First-principles data

Calculations on tetragonal CdSnO<sub>2</sub> [P4/nmm, no. 129] with PW91 yield an electronic density of states near the Fermi level (within about 0.2 eV) of 0.180 states/eV per atom.
Calculations on cubic LiBaPrTeO<sub>6</sub> [F-43m, no. 216] with PBE (remark: doubtful) yield an electronic density of states near the Fermi level (within about 0.2 eV) of 0.825 states/eV per atom, a degree of spin polarisation around E<sub>F</sub> of 100 % and a largest local spin magnetic moment μ<sub>spin</sub> of 1.930 Bohr magnetons.
Calculations on tetragonal HfTi<sub>3</sub>NbN<sub>5</sub> [I4mm, no. 107] with rev-vdW-DF2 yield an electronic density of states near the Fermi level (within about 0.2 eV) of 0.373 states/eV per atom.
With PBE, we obtain for VTaC2 [R-3m] (+1.5% uniaxial strain along [0001]) an electronic density of states near the Fermi level (within about 0.2 eV) of 0.416 states/eV per atom, an average band velocity magnitude at E<sub>F</sub> of 4.793 10⁵ m/s, a total energy per atom referenced to zero strain of 3.358 meV per atom and a uniaxial stress (tension positive) of 7.106 GPa.
Calculations on orthorhombic AuMn<sub>2</sub>TiO<sub>4</sub> [Pmmm, no. 47] with LDA yield an electronic density of states near the Fermi level (within about 0.2 eV) of 0.233 states/eV per atom, a degree of spin polarisation around E<sub>F</sub> of -63.08 % and a largest local spin magnetic moment μ<sub>spin</sub> of 4.195 Bohr magnetons.
With PBEsol, we obtain for orthorhombic AgCuCd [Imma, no. 74] (+1.5% uniaxial strain along [001]) an electronic density of states near the Fermi level (within about 0.2 eV) of 0.347 states/eV per atom, a total energy per atom referenced to zero strain of 0.569 meV per atom and a uniaxial stress (tension positive) of 0.719 GPa.
Calculations on monoclinic PtNiGeSi [P2<sub>1</sub>/m, no. 11] (+3% uniaxial strain along [010], other dimensions held) with PBEsol yield an electronic density of states near the Fermi level (within about 0.2 eV) of 0.367 states/eV per atom, a total energy per atom referenced to zero strain of 8.453 meV per atom and a uniaxial stress (tension positive) of 6.153 GPa.
Calculations on tetragonal KLaRu<sub>2</sub>O<sub>6</sub> [P4/mmm, no. 123] with r2SCAN yield an electronic density of states near the Fermi level (within about 0.2 eV) of 0.294 states/eV per atom, a degree of spin polarisation around E<sub>F</sub> of -61.78 % and a largest local spin magnetic moment μ<sub>spin</sub> of 1.427 Bohr magnetons.